Calculated properties

| Compound | Space group | System | Functional | Remark | Result |
|---|---|---|---|---|---|
| Tl4BrCl3 | Pm-3m | - | DFT (PBE) | doubtful: it includes the strain energy of another functional's geometry | E_form -1.00 eV/atom |
| PtTiSe2Te2 | Pm, #6 | nanosheet, 2 layers | optB88-vdW | doubtful | work function 4.38 eV |
| ZnPdSrSi2 | I-4m2, #119 | (100) facet, 4.3 Å film | DFT-LDA | - | work function 3.41 eV |
| V2Nb2CN3 | Cm, #8 | (010) facet, 4.6 Å film | r2SCAN meta-GGA | - | electronic DOS in a window of about ±0.2 eV centered on the Fermi energy 0.571 states/eV per atom |